First-principles data

At the HSE06 with spin-orbit coupling level, Cd₂GeS₄ in I4̄ shows a HSE06 direct–fundamental gap difference including SOC of 0.00 eV and a SOC-induced band gap narrowing (HSE06) of 0.03 eV. At the HSE06 with spin-orbit coupling level, In₆S₇ in P2₁/m shows a HSE06 direct–fundamental gap difference including SOC of 0.00 eV and a SOC-induced band gap narrowing (HSE06) of 0.00 eV. At the HSE06 with spin-orbit coupling level, hexagonal Rb₂GeF₆ in P6₃mc shows a HSE06 direct–fundamental gap difference including SOC of 0.00 eV and a SOC-induced band gap narrowing (HSE06) of 0.01 eV. At the HSE06 with spin-orbit coupling level, CuHg₂AlSe₄ in I4̄ shows a HSE06 direct–fundamental gap difference including SOC of 0.00 eV and a SOC-induced band gap narrowing (HSE06) of 0.08 eV. According to HSE06 with spin-orbit coupling, CsAgGeF₆ in P312 has a HSE06 direct–fundamental gap difference including SOC of 0.00 eV and a SOC-induced band gap narrowing (HSE06) of 0.12 eV. At the HSE06 with spin-orbit coupling level, HgZnTeSe in R3m shows a HSE06 direct–fundamental gap difference including SOC of 0.00 eV and a SOC-induced band gap narrowing (HSE06) of 0.23 eV. According to HSE06 with spin-orbit coupling, In₂Se₅ in C2/m has a HSE06 direct–fundamental gap difference including SOC of 0.22 eV and a SOC-induced band gap narrowing (HSE06) of 0.03 eV. At the HSE06 with spin-orbit coupling level, chalcopyrite ZnSiAs₂ shows a HSE06 direct–fundamental gap difference including SOC of 0.00 eV and a SOC-induced band gap narrowing (HSE06) of 0.07 eV. At the HSE06 with spin-orbit coupling level, AgInGeSe₄ in I4̄ shows a HSE06 direct–fundamental gap difference including SOC of 0.00 eV and a SOC-induced band gap narrowing (HSE06) of 0.12 eV. According to HSE06 with spin-orbit coupling, ZnIn₂Se₄ in I4̄ has a HSE06 direct–fundamental gap difference including SOC of 0.00 eV and a SOC-induced band gap narrowing (HSE06) of 0.14 eV. According to HSE06 with spin-orbit coupling, ordered GeSe₀.₅S₀.₅ in P2₁/m has a HSE06 direct–fundamental gap difference including SOC of 0.03 eV and a SOC-induced band gap narrowing (HSE06) of 0.01 eV. At the HSE06 with spin-orbit coupling level, Hg₂CdS₃ in Cc shows a HSE06 direct–fundamental gap difference including SOC of 0.00 eV and a SOC-induced band gap narrowing (HSE06) of 0.01 eV. At the HSE06 with spin-orbit coupling level, β-Si3N4 in P63/m shows a HSE06 direct–fundamental gap difference including SOC of 0.23 eV and a SOC-induced band gap narrowing (HSE06) of 0.00 eV. At the HSE06 with spin-orbit coupling level, AlAs shows a HSE06 direct–fundamental gap difference including SOC of 0.85 eV and a SOC-induced band gap narrowing (HSE06) of 0.11 eV.